Simulation summary

| Crystal | System | Theory | Remark | Result |
|---|---|---|---|---|
| gas-phase Br⁺ formation via e⁻ + RuBr → Ru + Br⁺ + 2e⁻ | - | CCSD(T)//ωB97X-D3(BJ) | not checked against measurements; an atom's spin-orbit lowering may be too small | thermochemical threshold energy at 0 K 14.85 eV |
| 5-layer stack of WSe2 in AbA CaC BcB CbC BcB stacking | stacking listed bottom to top, anions in uppercase | DFT (LDA) | not checked against measurements | valence band maximum relative to the vacuum above -5.029 eV; conduction band minimum relative to the vacuum above -4.098 eV |
| (110)-oriented W with a (2×1) superstructure of O in threefold hollows (one O per two surface W atoms) | reaction HfCp(NMe2)3 → C11H22HfN3* + H* (by C-H scission, on the surface's metal atoms; HfCp(NMe2)3 = (cyclopentadienyl)tris(dimethylamido)hafnium), surface cell area 1.13 nm² | r2SCAN+rVV10 | crowded by its periodic images | C-H distance at the transition state (a bond that the reaction breaks) 1.57 Å; lower bound on the transition state's imaginary frequency 1009 cm-1 |
| reaction TiBr4* + Si* → TiBr3* + SiBr* on Si/Ti-terminated C54-TiSi2(131) (axes a < b < c) | - | RPBE//rev-vdW-DF2 | this method puts whole depositions too far uphill | reaction energy (each species adsorbed separately) 0.21 eV |
| zinc-blende GaAs | Pb_Ga center, defects of charge +1, ignoring scattering from mobile carriers | PBEsol (partly with r2SCAN force constants) + T-matrix and Boltzmann transport | the same calculation in r2SCAN missed its lab check on dopants that give free carriers; the defect's scattering is probably a little low; from a small supercell, whose images affect the defect strongly | lattice thermal conductivity at 300 K (1e17 defects/cm³) 35.8 W/(m K); lattice thermal conductivity at 300 K (1e18 defects/cm³) 35.1 W/(m K); lattice thermal conductivity at 300 K (1e19 defects/cm³) 30.9 W/(m K); lattice thermal conductivity at 300 K (1e20 defects/cm³) 20.8 W/(m K); lattice thermal conductivity at 300 K (1e21 defects/cm³) 9.18 W/(m K) |
| initially bare TiN(100), then modified (N replaced by 2 O: 8.4 per nm²) | recoil ejection of O from the surface, PKA: outermost O with 2 O–Ti bonds to the surface, E_PKA = 11.01 eV, direction: outward normal, cell: 0.71 nm², temperature: 0 K, one trajectory | r2SCAN molecular dynamics | - | kinetic energy of the O along the normal (at 4.76 fs) 9.79 eV; kinetic energy of the O along the normal (at 10.06 fs) 6.93 eV; kinetic energy of the O along the normal (at 15.39 fs) 4.56 eV; kinetic energy of the O along the normal (at 23.5 fs) 2.77 eV; kinetic energy of the O along the normal (at 33.53 fs) 1.91 eV; kinetic energy of the O along the normal (at 43.43 fs) 1.39 eV |
| neutral Cr atom interacting with a neutral Pt atom in vacuum | lowest-energy state found, with respect to the isolated atoms | scalar-relativistic MP2 | not checked against measurements; lacks spin-orbit coupling, which matters here; less sure, as one determinant describes the pair poorly | interaction energy (1.8 Å apart) -0.406 eV; interaction energy (2 Å apart) -2.009 eV |
| Ge–Ge oxidation in GeF3–GeH3 (Ge cluster model) by HO2⁻(aq) | microsolvated by 3 additional H2O, c(etchant) = 1 mol/L, oxidation in multiple steps | ωB97M-V/C-PCM//B3LYP-D4 | this method missed its lab check; the change with temperature is unreliable; probably too high, as this functional overestimates saddles with a long O-O bond; ωB97M-V's barriers for Ge and SiGe are far above those from measured etch rates | log10 of the Eyring rate per bond in s⁻¹ (80 °C, 1 mol/L of etchant) 0.0 |